{"compound": "MgPb2Se3", "space_group": "Immm", "system": "(001)-plane biaxial strain: +3%, cell clamped out of plane", "method": "HSE06", "mean distance to the nearest neighbour [Å]": 2.911, "shortest distance from Se to its first shell of neighbours [Å]": 2.816, "longest distance from Se to its first shell of neighbours [Å]": 3.210}
{"compound": "Sn2InCuO6", "space_group": "R3", "system": "+2% [11-20] uniaxial strain, lateral dimensions fixed", "method": "r2SCAN", "mean distance to the nearest neighbour [Å]": 2.059, "shortest distance from In to its first shell of neighbours [Å]": 2.148, "longest distance from In to its first shell of neighbours [Å]": 2.314}
{"compound": "ZnCo3Mn5V3", "space_group": "P3m1", "system": "at the lattice parameters of Nb3Mn5Co3Zn", "method": "PBEsol", "remark": "doubtful", "mean distance to the nearest neighbour [Å]": 2.433, "mean distance from the V site to its 16 nearest neighbours [Å]": 2.781}
{"compound": "CuMgBa", "space_group": "P4/nmm", "system": "at the lattice parameters of BaMgAu", "method": "r2SCAN", "mean distance to the nearest neighbour [Å]": 2.972, "mean distance from the Cu site to its 4 nearest neighbours [Å]": 2.742}
{"compound": "BiSnNa", "space_group": "P63mc", "system": "at the lattice parameters of NaSnSb", "method": "r2SCAN", "mean distance to the nearest neighbour [Å]": 3.054, "mean distance from the Bi site to its 3 nearest neighbours [Å]": 2.939}
{"compound": "CH3Cl3Sn", "space_group": "Pnma", "system": "sheared by +3.6% between the [001] and [010] axes", "method": "r2SCAN+D3(BJ)", "mean distance to the nearest neighbour [Å]": 1.685, "shortest distance from Sn to its first shell of neighbours [Å]": 2.116, "longest distance from Sn to its first shell of neighbours [Å]": 2.660}
{"compound": "MoClI3", "space_group": "P63mc", "system": "at the lattice parameters of HfClI3", "method": "HSE06+D3", "mean distance to the nearest neighbour [Å]": 2.432, "mean distance from the Mo site to its first shell of neighbours [Å]": 2.223}
{"compound": "CrMnAs2", "space_group": "Pmn21", "system": "+1% biaxial strain in the (100) plane, other dimensions held", "method": "PBEsol", "mean distance to the nearest neighbour [Å]": 2.373, "shortest distance from Cr to its first shell of neighbours [Å]": 2.372, "longest distance from Cr to its first shell of neighbours [Å]": 2.901}
{"compound": "MgAuY2", "space_group": "Fm-3m", "system": "at the lattice parameters of Y2AuZn", "method": "PBEsol", "mean distance to the nearest neighbour [Å]": 3.064, "mean distance from the Mg site to its 8 nearest neighbours [Å]": 3.064}
{"compound": "NbTe", "space_group": "P63/mmc", "system": "+2% biaxial strain in the (11-20) plane, other dimensions held", "method": "r2SCAN", "mean distance to the nearest neighbour [Å]": 2.827, "shortest distance from Nb to its first shell of neighbours [Å]": 2.690, "longest distance from Nb to its first shell of neighbours [Å]": 2.984}
{"compound": "Cd8GaSi", "space_group": "P1", "system": "on the lattice of In8GaSi", "method": "PBEsol", "mean distance to the nearest neighbour [Å]": 2.869, "mean distance from the Cd site to its first shell of neighbours [Å]": 3.249}
{"compound": "IrSi4O10", "space_group": "P4/ncc", "system": "at the lattice parameters of CoSi4O10", "method": "HSE06+D3", "mean distance to the nearest neighbour [Å]": 1.622, "mean distance from the Ir site to its 4 nearest neighbours [Å]": 1.876}
{"compound": "A15 SnTa3", "system": "+3% [111] uniaxial strain, lateral dimensions fixed", "method": "r2SCAN", "mean distance to the nearest neighbour [Å]": 2.756, "shortest distance from Sn to its first shell of neighbours [Å]": 2.990, "longest distance from Sn to its first shell of neighbours [Å]": 2.994}
{"compound": "Zn4HgS3Se2", "space_group": "Imm2", "system": "(100)-plane biaxial strain: +2.4%, cell clamped out of plane", "method": "HSE06", "mean distance to the nearest neighbour [Å]": 2.448, "shortest distance from Zn to its first shell of neighbours [Å]": 2.395, "longest distance from Zn to its first shell of neighbours [Å]": 2.504}
{"compound": "Ga2ZnCu2S5", "space_group": "Cm", "system": "at the lattice parameters of Cu2ZnIn2S5", "method": "PBEsol", "mean distance to the nearest neighbour [Å]": 2.336, "mean distance from the Ga site to its 4 nearest neighbours [Å]": 2.371}
{"compound": "NiPtTe10", "space_group": "C2/m", "system": "+2% biaxial strain in the (001) plane, other dimensions held", "method": "r2SCAN", "mean distance to the nearest neighbour [Å]": 2.728, "shortest distance from Ni to its first shell of neighbours [Å]": 2.603, "longest distance from Ni to its first shell of neighbours [Å]": 2.676}
{"compound": "SrTeWO6", "space_group": "P3", "method": "r2SCAN", "remark": "doubtful: two programs disagree under PBEsol", "mean distance to the nearest neighbour [Å]": 1.928}
{"compound": "NiRhCr5V", "space_group": "P1", "system": "at the lattice parameters of Ta5VRhNi", "method": "PBEsol", "remark": "doubtful", "mean distance to the nearest neighbour [Å]": 2.431, "mean distance from the Cr site to its 14 nearest neighbours [Å]": 2.918}
{"compound": "Pt3NbS3Se5", "space_group": "P3m1", "system": "+2.25% [0001] uniaxial strain, lateral dimensions fixed", "method": "r2SCAN+D3(BJ)", "mean distance to the nearest neighbour [Å]": 2.481, "shortest distance from S to its first shell of neighbours [Å]": 2.411, "longest distance from S to its first shell of neighbours [Å]": 2.411}
{"compound": "Sn4PdNiOs2Ta4", "space_group": "I-4", "system": "(001)-plane biaxial strain: +3%, cell clamped out of plane", "method": "HSE06", "mean distance to the nearest neighbour [Å]": 2.653, "shortest distance from Pd to its first shell of neighbours [Å]": 2.717, "longest distance from Pd to its first shell of neighbours [Å]": 2.768}
{"compound": "AlGa5N3As3", "space_group": "Cm", "system": "at the lattice parameters of Ga5AlN3P3", "method": "PBEsol", "mean distance to the nearest neighbour [Å]": 2.066, "mean distance from the As site to its 4 nearest neighbours [Å]": 2.338}
{"compound": "Fe4ReV", "space_group": "F-43m", "system": "(001)-plane biaxial strain: +2%, cell clamped out of plane", "method": "PBEsol", "mean distance to the nearest neighbour [Å]": 2.434, "shortest distance from Re to its first shell of neighbours [Å]": 2.696, "longest distance from Re to its first shell of neighbours [Å]": 2.840}
{"compound": "Ca2SiSe4", "space_group": "P21/m", "system": "at the lattice parameters of Ca2SiS4", "method": "HSE06", "mean distance to the nearest neighbour [Å]": 2.411, "mean distance from the Se site to its first shell of neighbours [Å]": 2.227}
{"compound": "In3AlSb4", "space_group": "P2/m", "system": "+3.6% shear strain between [100] and [010]", "method": "PBEsol", "mean distance to the nearest neighbour [Å]": 2.902, "shortest distance from Al to its first shell of neighbours [Å]": 2.851, "longest distance from Al to its first shell of neighbours [Å]": 2.890}
{"compound": "NiIr8", "space_group": "I4/mmm", "system": "+1.5% [100] uniaxial strain, lateral dimensions fixed", "method": "r2SCAN", "mean distance to the nearest neighbour [Å]": 2.692, "shortest distance from Ni to its first shell of neighbours [Å]": 2.688, "longest distance from Ni to its first shell of neighbours [Å]": 2.743}
{"compound": "Al3Pd2Hf3", "space_group": "P-62m", "system": "at the lattice parameters of Hf3Pd2In3", "method": "r2SCAN", "mean distance to the nearest neighbour [Å]": 2.855, "mean distance from the Al site to its 12 nearest neighbours [Å]": 3.108}
{"compound": "niobium(IV) selenide (NbSe2)", "space_group": "P63/mmc", "system": "+3% [1-100] uniaxial strain, lateral dimensions fixed", "method": "r2SCAN+D3(BJ)", "mean distance to the nearest neighbour [Å]": 2.603, "shortest distance from Nb to its first shell of neighbours [Å]": 2.602, "longest distance from Nb to its first shell of neighbours [Å]": 2.624}
{"compound": "BiCoLa2Ca", "space_group": "Imma", "system": "(001)-plane biaxial strain: +1%, cell clamped out of plane", "method": "r2SCAN", "mean distance to the nearest neighbour [Å]": 2.844, "shortest distance from Bi to its first shell of neighbours [Å]": 3.734, "longest distance from Bi to its first shell of neighbours [Å]": 3.806}
{"compound": "Al4CoRu3La2", "space_group": "P-4m2", "system": "at the lattice parameters of La2Ru3CoGa4", "method": "r2SCAN", "mean distance to the nearest neighbour [Å]": 2.580, "mean distance from the Al site to its 5 nearest neighbours [Å]": 2.485}
{"compound": "Al4SnGeTe2", "space_group": "I-4", "system": "+2.4% uniaxial strain along [110], other dimensions held", "method": "HSE06", "mean distance to the nearest neighbour [Å]": 2.574, "shortest distance from Ge to its first shell of neighbours [Å]": 2.481, "longest distance from Ge to its first shell of neighbours [Å]": 2.495}
{"compound": "Pt2Nb3Hf3", "space_group": "Pmm2", "system": "-4.5% [010] uniaxial strain, lateral dimensions fixed", "method": "r2SCAN", "mean distance to the nearest neighbour [Å]": 2.651, "shortest distance from Nb to its first shell of neighbours [Å]": 2.598, "longest distance from Nb to its first shell of neighbours [Å]": 3.218}
{"compound": "MgCu2O3", "space_group": "Pmmn", "system": "+4.5% shear strain between [100] and [001]", "method": "r2SCAN", "mean distance to the nearest neighbour [Å]": 1.933, "shortest distance from O to its first shell of neighbours [Å]": 1.903, "longest distance from O to its first shell of neighbours [Å]": 2.144}